DFT results

## (BF3)(PF3) (#19)
r2SCAN+rVV10 results
E_form: -2.76 eV/atom

## TiCu3P2 (#26)
r2SCAN+rVV10 results
E_form: -0.43 eV/atom